We ran HSE06 hybrid DFT on a Mg dopant on a B site in h-BN [#194] (at the measured lattice, charge 0, spin 1/2, about C1 symmetry, nucleus: B with 3 N at 1.39 to 1.47 Å, 3.02 Å from the atom with the most spin) (remark: in a test radical the isotropic part was over 25% off the all-electron value) and found that its a_iso(¹¹B) is -6.10 MHz and its axial part b of the boron-11 hyperfine tensor (where A∥ = a + 2b) is 1.13 MHz.